First-principles data

We ran r2SCAN on HSE06 geometries on W<sub>Hf</sub>-Y<sub>Zr</sub> in HfZrO<sub>4</sub> (space group Pc) (polar orthorhombic phase, Hf and Zr in alternate (001) planes, charge -1, spin 1, about C1 symmetry, nucleus: W with 7 O at 1.96 to 2.28 Å, part of the defect and with the most spin) and found that its Voronoi atomic spin population ρ is 1.464 electrons.

We ran r2SCAN on HSE06 geometries on Se<sub>O</sub> in monoclinic ZrO<sub>2</sub> (space group P2<sub>1</sub>/c) (charge +1, spin 1/2, on the O site with 3 Zr at a mean 2.09 Å, about C1 symmetry, nucleus: Se with 2 O at 2.42 to 2.58 Å and 4 Zr at 2.52 to 2.95 Å, part of the defect and with the most spin) (remark: this charge is never the stable one) and found that its Voronoi atomic spin population ρ is 0.513 electrons.

We ran hybrid DFT (HSE06) on La<sub>Hf</sub>-Ta<sub>Hf</sub> in o-HfO<sub>2</sub> (space group Pca2<sub>1</sub>) (charge -1, spin 1/2, about C1 symmetry, nucleus: La with 8 O at 2.21 to 2.89 Å, part of the defect, 3.57 Å from the atom with the most spin) (remark: the electron may be partly the host's own) and found that its Voronoi atomic spin population ρ is 0.013 electrons, its N<sub>d</sub>↑ − N<sub>d</sub>↓ in the atom's PAW sphere is 0.005 electrons and its atomic f spin population ρ<sub>f</sub> (PAW sphere) is 0.004 electrons.

When Co<sub>Hf</sub> in hafnon (HfSiO<sub>4</sub>) (charge +1, spin 3, about C1 symmetry, nucleus: Si with 4 O at 1.59 to 1.67 Å, 3.34 Å from the atom with the most spin) is calculated with hybrid DFT (HSE06) (remark: a lower, rearranged state exists; the ground state is unsure), the Voronoi atomic spin population ρ is -0.011 electrons, the spin-up minus spin-down s occupation in the atom's PAW sphere is -0.004 electrons, the p-orbital spin population in the atom's PAW sphere is -0.009 electrons and the N<sub>d</sub>↑ − N<sub>d</sub>↓ in the atom's PAW sphere is -0.002 electrons.

We ran DD-PBE0 on HSE06 geometries on N<sub>Si</sub>-Se<sub>Si</sub> in Si (charge 0, spin 1/2, about C3v symmetry, nucleus: Si with 4 Si at 2.36 Å, 4.45 Å from the atom with the most spin, mean of 3 alike) (remark: the cell is far too small for this state; sensitive to the k-mesh) and found that its Voronoi atomic spin population ρ is 0.003 electrons.

We ran PBEsol on HSE06 geometries on Ti<sub>Si</sub>-C<sub>i</sub> in 4H-SiC (4H polytype, charge +1, spin 1/2, on the quasi-cubic site of Si, about Cs symmetry, nucleus: Si with 4 C at 1.84 to 1.89 Å, 3.26 Å from the atom with the most spin, mean of 2 alike) (remark: this charge is never the stable one) and found that its Voronoi atomic spin population ρ is 0.004 electrons.

When Sn on Ge's site next to a vacancy of Si in zinc-blende SiGe (space group F-43m) (an ordered alloy, charge -1, spin 1/2, about Cs symmetry, nucleus: Si with 4 Ge at 2.39 to 2.41 Å, 2.41 Å from the atom with the most spin, mean of 2 alike) is calculated with r2SCAN on HSE06 geometries (remark: sensitive to the k-mesh), the Voronoi atomic spin population ρ is 0.032 electrons.

When Y on Ge's site in diamond-cubic Ge (space group Fd-3m) (at the measured lattice, charge 0, spin 1/2, about C3v symmetry, nucleus: Ge with 3 Ge at 2.41 to 2.61 Å and 1 Y at 2.69 Å, 3.51 Å from the atom with the most spin, mean of 3 alike) is calculated with hybrid DFT (HSE06) (remark: this charge is never the stable one; probably depends on the cell's size; sensitive to the k-mesh), the Voronoi atomic spin population ρ is 0.059 electrons, the spin-up minus spin-down s occupation in the atom's PAW sphere is 0.006 electrons, the p-orbital spin population in the atom's PAW sphere is 0.028 electrons and the N<sub>d</sub>↑ − N<sub>d</sub>↓ in the atom's PAW sphere is 0.001 electrons.

When Pt<sub>Ga</sub> in GaAs (charge -2, spin 1/2, about Cs symmetry, nucleus: As with 1 Pt at 2.42 Å and 3 Ga at 2.43 to 2.44 Å, 2.42 Å from the atom with the most spin) is calculated with DD-PBE0 on HSE06 geometries, the Voronoi atomic spin population ρ is 0.162 electrons.

When Zr<sub>Ga</sub> in GaP (charge -1, spin 1, about Td symmetry, nucleus: P with 4 Ga at 2.35 to 2.36 Å, 9.74 Å from the atom with the most spin, mean of 12 alike) is calculated with DD-PBE0 on HSE06 geometries (remark: a mean over unlike nuclei or directions), the Voronoi atomic spin population ρ is 0.003 electrons.

We ran PBEsol on HSE06 geometries on Pd<sub>Si</sub> in beta-Si<sub>3</sub>N<sub>4</sub> (space group P6<sub>3</sub>/m) (charge 0, spin 1, about C1 symmetry, nucleus: Si with 4 N at 1.71 to 1.75 Å, 2.89 Å from the atom with the most spin) (remark: the ground state is unsure) and found that its Voronoi atomic spin population ρ is 0.006 electrons.

When Ta<sub>i</sub> in α-Al<sub>2</sub>O<sub>3</sub> (charge +2, spin 1/2, about Ci symmetry, nucleus: Al with 6 O at 1.80 to 2.01 Å, 2.9 Å from the atom with the most spin, mean of 2 alike) is calculated with hybrid DFT (HSE06) (remark: this charge is never the stable one), the Voronoi atomic spin population ρ is 0.006 electrons, the spin-up minus spin-down s occupation in the atom's PAW sphere is 0.001 electrons, the p-orbital spin population in the atom's PAW sphere is -0.001 electrons and the N<sub>d</sub>↑ − N<sub>d</sub>↓ in the atom's PAW sphere is 0.002 electrons.

We ran DD-PBE0 on HSE06 geometries on F on O's site next to Zn on Sn's site in rutile SnO2 (space group P42/mnm) (charge 0, spin 1/2, about Cs symmetry, nucleus: Sn with 6 O at 2.01 to 2.14 Å, 2.14 Å from the atom with the most spin) and found that its Voronoi atomic spin population ρ is -0.006 electrons.

When Ru<sub>Ti</sub> in rutile TiO<sub>2</sub> (space group P4<sub>2</sub>/mnm) (charge 0, spin 1, about D2h symmetry, nucleus: Ti with 6 O at 1.91 to 1.99 Å, 3.59 Å from the atom with the most spin, mean of 4 alike) is calculated with DD-PBE0 on HSE06 geometries, the Voronoi atomic spin population ρ is 0.012 electrons.

We ran r2SCAN on HSE06 geometries on F<sub>O</sub>-F<sub>O</sub> in alpha-quartz GeO<sub>2</sub> (space group P3<sub>1</sub>21) (charge -1, spin 1/2, about C1 symmetry, nucleus: F with 1 Ge at 1.83 Å, part of the defect, 1.83 Å from the atom with the most spin) (remark: this charge is never the stable one) and found that its Voronoi atomic spin population ρ is 0.011 electrons.

We ran r2SCAN on HSE06 geometries on Ca<sub>Al</sub>-Zr<sub>Al</sub> in AlN (charge -1, spin 1/2, about Cs symmetry, nucleus: Al with 4 N at 1.84 to 1.90 Å, 3.21 Å from the atom with the most spin, mean of 2 alike) and found that its Voronoi atomic spin population ρ is 0.011 electrons.